First-principles data

harmonic transition-state theory on r2SCAN+rVV10//rev-vdW-DF2 predicts that the bond-breaking step NH₃* → NH₂* + hydrogen adatom on molybdenum (110) with a preadsorbed C₆H₆ density of 1.7 nm⁻² (1.75 nm² cell) (remark: the same calculation in rev-vdW-DF2 missed its lab check on clean surfaces' barriers; any barrier to entering the layer is left out) has a log₁₀ of the reaction probability per gas-surface collision at 300 °C, without blocking by the layer of -0.3.
r2SCAN predicts that substitutional Mn on the Al site at the Σ3 (112)[11̄0] symmetric tilt grain boundary of CsCl-type NiAl (substituting for Al 3.6 Å from the boundary plane, one solute atom per 0.80 nm²) (remark: not checked against measurements) has an E_seg vs. substitutional solute in bulk NiAl (E_seg < 0: segregation favored) of -0.01 eV.
harmonic transition-state theory on r2SCAN+rVV10//rev-vdW-DF2 gives the reaction HCOOH* → HCO* + OH* on Ru(0001) precovered with 1.9 (Cp) per nm² (1.59 nm² cell) (remark: the same calculation in rev-vdW-DF2 missed its lab check on clean surfaces' barriers; may be too fast, as any rise to the separated fragments isn't counted; a reactant or product has no intact minimum) a log10(kf/s⁻¹) at 200 °C of 12.7, a log10(kf/s⁻¹) at 300 °C of 12.6 and a log10(kf/s⁻¹) at 400 °C of 12.6.
r2SCAN+rVV10//rev-vdW-DF2 gives Ti(N(CH3)2)3Cp adsorbed on Si-terminated TiSi(210) (axes b < c < a) (remark: the same calculation in rev-vdW-DF2 missed its lab check) a formation energy relative to gas-phase Ti(N(CH₃)₂)3Cp of -1.27 eV and an E_form using solid Ti and CH₄, NH₃ and H₂ gases as references of 9.39 eV.